Simulation summary

[DFT (r2SCAN)] beta-Si3N4 (No. 176), rhodium at an interstitial site (Rh_i), defect charge of -1: average Bader charge of 2 N atoms 2.4 Å from the defect center = -2.29 e, Bader atomic charge at a single Si site (distance to defect centre: 2.5 Å) = 2.95 e, Bader atomic charge at a single N site (distance to defect centre: 2.5 Å) = -2.31 e, Bader atomic charge at a single Si site (distance to defect centre: 2.6 Å) = 2.99 e, Bader atomic charge at a single Si site (distance to defect centre: 2.7 Å) = 3.03 e, average Bader charge of 4 N atoms 2.9 Å from the defect center = -2.31 e